{"formula": "x = 1.5 composition of a-SiOₓ modeled by Si44O66", "case": "reaction Si-O + HF → Si-F + H-O of one molecule with one Si-O bond, at one 1.65 Å bond picked for a low transition state, with the attacked Si bonded to 3 O and 1 Si, and the leaving O to 2 Si at an angle of 136° to the bond", "xc": "transition-state theory on r2SCAN+rVV10", "remark": "not checked against measurements; the glass is a bond-switching model; may be several orders of magnitude too high; the highest of 2 saddles; no tunnelling or back reaction", "decadic logarithm of the rate coefficient in s⁻¹ for a molecule in the site neighbouring the bond at 25 °C": -0.2, "base-10 logarithm of the per-bond reaction rate in s⁻¹ under equilibrium with the gas phase (p = 1 bar, T = 25 °C)": -0.5}
{"formula": "gaseous (CH3)2CHNCH", "xc": "ωB97M-V//ωB97X-D3(BJ)", "remark": "not checked against measurements", "AIE [eV]": 6.00}
{"formula": "dimethylaluminium chloride adsorbed on adsorbate-free Pd(111)", "case": "coverage 0.95 per nm², intact", "xc": "rev-vdW-DF2", "remark": "partly dissociated, with a bond stretched by over 18%", "shortest bond from adsorbate Al to surface Pd [Å]": 2.43}
{"formula": "bare TiN(100) surface", "case": "ordered monolayer of the phosphonic acid C6H7O3P (R-PO(OH)2 → RPO3H* + ½ H2, R = phenyl), 3.74 molecules per nm², 1 per cell", "xc": "rev-vdW-DF2", "remark": "this kind of calculation missed its lab check; such tilts were far too large", "θ_tilt of the chains (vs surface normal) [degrees]": 36}
{"formula": "pristine Cu(111)", "case": "bis(cyclopentadienyl)cobalt adsorbed on a full inhibitor layer of aniline (bound by aniline → C6H6N* + ½ H2; 5.4 per nm²), 1.48 nm² cell, gas at 10 Pa", "xc": "transition-state theory on r2SCAN+rVV10", "remark": "not checked against measurements; with estimated vibrations", "log10 θ_mol,eq (fractional, non-reactive) at 250 °C": -7.7}
{"formula": "bare wurtzite ZnO(10-10) surface", "case": "Si atom (in C3H9Si; bonded to 3 C, and to O of the surface) of the adsorbed product of the step SiMe3(NMe2) → SiMe3* + NMe2*, coverage 0.75 per nm²", "xc": "HSE06 ΔSCF on r2SCAN+rVV10 geometries", "remark": "its lab check passed, but had no case like this; the product may have lower forms", "Si 2p3/2 core-level binding energy (CLBE, from the surface's pre-adsorption vacuum level, aligned to one measured peak) [eV]": 106.39}
{"formula": "Pca2₁ HfO2 with 18.8% Ga on cation sites, compensated by vacancies on 4.69% of O sites", "case": "stress-free, one quasi-random Hf26Ga6O61 cell", "xc": "r²SCAN", "remark": "not checked against measurements", "tr(ε_∞)/3": 4.53}
{"formula": "Ni(tmeda)(C2H4)Cl adsorbed on Al/Ni-terminated NiAl(110)", "case": "tmeda: tetramethylethylenediamine", "xc": "optB88-vdW//rev-vdW-DF2", "remark": "the same calculation in rev-vdW-DF2 missed its lab check; a bond is so stretched that an adsorbate may be little more than its pieces; some starts fell apart, so it may be short-lived", "reaction energy of formation from solid nickel and the gases CH4, NH3, HCl and H2 [eV]": 5.46}